Calculated properties

wurtzite ZnO [P63mc], Ag on Zn's site next to Na on Zn's site, charge -1, spin 1/2, about Cs symmetry by HSE (remark: sensitive to the k-mesh) -> net spin on all the Ag atoms 0.43 electrons, net spin on all the Na atoms 0.00 electrons, net spin on all the O atoms 0.56 electrons, net spin on all the Zn atoms 0.01 electrons